DFT results

lithium niobium fluoride LiNbF6 in P-31c, No. 163 by optB86b-vdW -> cell volume per atom 14.4 Å3/atom
half-Heusler TiCoSb by r2SCAN+rVV10 -> crystallographic density D_x 7.64 g/cm3, energy relative to the most stable decomposition products -284 meV atom⁻¹, cohesive energy per atom 4.90 eV atom⁻¹
Zr2N2Te in P-3m1, No. 164 by r2SCAN+rVV10 -> enthalpy of formation -1.70 eV atom⁻¹
ordered Cs1.5K0.5WS4 in C2/c, No. 15 by HSE06+D3 -> calculated minimum direct energy gap 3.07 eV, crystallographic density D_x 3.95 g/cm3